DFT results

According to RPBE//rev-vdW-DF2, CCHCHCHCHC adsorbed on Mo(110) (remark: the same calculation in rev-vdW-DF2 missed its lab check) has a formation energy w.r.t. CH4(g) + H2(g) of 6.61 eV.
According to optB88-vdW//rev-vdW-DF2, CHOH adsorbed on Si-terminated TaSi2(10-12) (remark: the same calculation in rev-vdW-DF2 missed its lab check; the surface itself rearranges) has a formation energy w.r.t. CH4(g) + H2O(g) + H2(g) of 1.32 eV.
According to HISS, fluorine interstitial (F_i) in a-In-Ga-Zn-O with In:Ga:Zn = 1:4:1 (fluoride site at q = -1, bond lengths F–Ga 1.90 Å and F–Zn 2.01 Å, E_F at the CBM, referenced to ½F2) (remark: a learned potential made the glass; not checked against measurements; one site in one model) has a ΔE_f (charge -1) of -4.01 eV.
According to r2SCAN+rVV10//rev-vdW-DF2, CH3CH2C adsorbed on the Si-terminated Mo3Si(110) surface (remark: the same calculation in rev-vdW-DF2 missed its lab check) has a formation energy w.r.t. CH4(g) + H2(g) of 2.68 eV.
At the optB88-vdW//rev-vdW-DF2 level, adsorbed CH3C(C)CHC(C)CH3 on Ru(0001) with preadsorbed CN at 2.0 per nm² (periodic surface cell of 1.02 square nanometres) (remark: the same calculation in rev-vdW-DF2 missed its lab check on clean surfaces) shows a formation energy w.r.t. CH4(g) + H2(g) of 4.80 eV and an adsorption energy difference from the bare surface (positive if weaker) of 0.01 eV.
According to optB88-vdW//rev-vdW-DF2, Co(CH2CHCH2)(CO) adsorbed on the Si-terminated CoSi2(111) surface (remark: the same calculation in rev-vdW-DF2 missed its lab check) has a formation energy ΔE_f with respect to solid cobalt and gaseous CH4, H2O and H2 of 3.25 eV.
At the HISS level, an O vacancy holding two H in amorphous InGaZnO4 of low density (5.53 g/cm³) (mean over sites, Fermi level at the conduction band minimum, against ½O2 and ½H2) (remark: a learned potential made the glass; not checked against measurements) shows a ΔE_f (charge +2) of 3.61 eV and a ΔE_f (charge 0) of 3.68 eV.
According to optB88-vdW//rev-vdW-DF2, SiH3(ads) on NiSi(111) with Ni/Si termination (remark: the same calculation in rev-vdW-DF2 missed its lab check) has a formation energy w.r.t. SiH4(g) + H2(g) of -0.89 eV.